Simulation summary

Crystal	Space group	System	Functional	Result
CdMg₂GeS₄	Cm	+1% biaxial strain in the (001) plane	r2SCAN+rVV10	longest Ge–neighbour distance in the first coordination sphere 2.917 Å; (001) out-of-plane strain -0.588 %
AuCs₃Ge₄	Pmmn	-	r²SCAN	longest Ge–neighbour distance in the first coordination sphere 2.736 Å
CoNbHfGe₂	C2/m	+2% biaxial strain in the (001) plane	r²SCAN	longest Ge–neighbour distance in the first coordination sphere 2.929 Å; (001) out-of-plane strain -1.744 %
Sn₃Si₂GeN₈	Cm	at 2.5 GPa	r²SCAN	longest Ge–neighbour distance in the first coordination sphere 2.126 Å; (V − V0)/V0 -1.075 %